Q: What does transition-state theory on optB88-vdW//r2SCAN+rVV10 give for the reaction CoCp(CO)2 → Co(C5H5)(CO)* + CO (CoCp(CO)2 = dicarbonyl(cyclopentadienyl)cobalt) on methyl-functionalized amorphous SiO2 (model of SiOCH) with 2.8 Si-CH3/nm² and 1.4 OH/nm² (at a gas pressure of 10 Pa, in a 1.45 nm² simulation cell) (remark: r2SCAN+rVV10 missed its lab check on sticking probabilities; one patch of a glass that a learned potential made; the slab may have a lower form; with estimated vibrations)?
A: The log10 of net reaction events per site per second at 150 °C, disregarding competing reactions is -15.9, the log10 of net reaction events per site per second at 250 °C, disregarding competing reactions is -12.5, the log10 of net reaction events per site per second at 350 °C, disregarding competing reactions is -10.3 and the log10 of net reaction events per site per second at 450 °C, disregarding competing reactions is -8.7.

Task: estimate the r2SCAN meta-GGA result for a Zn atom (bonded to 5 O; 3.93 Å from the defect) at an O vacancy (charge 0; the missing O was bonded to 2 Ga and 2 Zn; nearest metals Ga at 1.4 Å, Ga at 1.6 Å, Zn at 2.1 Å, Zn at 2.5 Å and Zn at 3.3 Å) in amorphous phase of In-Ga-Zn-O with 1:3:6 cation stoichiometry (remark: not checked against measurements; a learned potential made the glass; with the core hole its sign may differ).
Answer: initial-state Zn 1s core-level binding energy shift relative to the Zn average in the defect-free film -0.71 eV and initial-state zinc 1s core-electron binding energy minus that of the same atom without the defect -0.14 eV

Q: What does HSE06 hybrid DFT give for interstitial O in wurtzite GaN (P63mc) (charge -1, spin 1/2, about Cs symmetry, nucleus: Ga with 1 O at 1.80 Å and 3 N at 1.93 to 1.94 Å, 3.13 Å from the atom with the most spin) (remark: this charge is never the stable one)?
A: The ⁶⁹Ga quadrupolar coupling constant CQ is 39.2 MHz, the asymmetry parameter η is 0.46, the net spin within the atom's Voronoi cell is -0.005 electrons, the PAW-sphere s spin population of the atom is -0.002 electrons, the p-projected spin magnetization within the atom's PAW sphere is -0.004 electrons and the d-orbital spin population in the atom's PAW sphere is 0.001 electrons.

Q: What does r2SCAN meta-GGA give for Si3Ge (P-4m2) doped with gallium to 7.5×10²⁰ cm⁻³ (6.25% of the germanium sites) (ordered alloy, periodically repeated neutral dopants, lattice constants fixed at the undoped r2SCAN values, no SOC) (remark: the same calculation in HSE06 missed its lab check)?
A: The calculated Eg(doped) − Eg(undoped), taken between host-like band edges is -0.037 eV.

Task: estimate the PBEsol + Landauer transport result for the Σ79 (10 7 3)[-111] symmetric tilt grain boundary in bcc W (remark: the same calculation in r2SCAN missed its lab check).
Answer: specific resistance (resistance × area) 1.20 fΩ m², mean reflection coefficient for electrons 52.2 % and Landauer conductance per unit area 0.4362 ×10¹⁵ S/m²

Task: estimate the r2SCAN meta-GGA result for interstitial Ru in Nb4N3 (I4/mmm).
Answer: QTAIM atomic charge q(Ru) -1.23 e, Ru magnetic moment 0.0 μB, relaxation volume 16.0 Å3 and nearest Ru–Nb separation 2.30 angstrom

Task: estimate the r2SCAN+rVV10 result for initially clean monoclinic ZrO2(-111) with 5.3 HF per nm² adsorbed (1.33 nm² slab cell) (remark: a rebuilt layer, which a real surface needn't reach).
Answer: E_vac(modified) − E_vac(unmodified), each relative to the potential deep in the slab 0.04 eV

Task: estimate the HSE06-D3(BJ)//r2SCAN+rVV10 result for the reaction C2H5O* → C2H4 + OH* at a full inhibitor layer of ethanol (bound by EtOH + OH* → C2H5O* + H2O; 3.4 per nm²) on native oxide of molybdenum, modeled as amorphous MoO3 with 4.1 OH per nm² (in-plane cell area 1.46 nm²) (remark: r2SCAN+rVV10 missed its lab check on layers' densities and losses; one patch of a glass that a learned potential made).
Answer: energy change of reaction, with the gaseous product released from the surface 1.05 eV